First-principles data

Calculations on ordered Na0.5Li0.5C (C2/c, monoclinic) (+1.5% (001) biaxial strain, out-of-plane dimension fixed) with DFT (PBEsol) yield a calculated smallest direct gap of 3.399 eV.

Calculations on rock-salt ZrN (at a pressure of 2 GPa) with DFT (PBEsol) yield a lattice constant a of 4.533 Å, a density of 7.504 g/cm³, a mean distance to the nearest neighbour of 2.266 Å, a shortest distance from Zr to its first shell of neighbours of 2.266 Å, a longest distance from Zr to its first shell of neighbours of 2.266 Å and a change in volume of -0.726 %. When ZrN (cubic, Fm-3m) at ambient pressure is measured, the density is 7.32 g/cm³ (293 K). When ZrN (rock salt, Fm-3m) at ambient pressure is measured, a = 4.61 Å.

With DFT (PBEsol), we obtain for half-Heusler TaFeSb (remark: without LO-TO splitting) a top optical phonon of 281 cm-1.

With PET-OMat-S (machine-learned potential), we obtain for In3GaAsSb3 (Pmm2, orthorhombic) a shear modulus (Hill average) of 21.65 GPa and a Young's modulus (Hill average) of 55.17 GPa.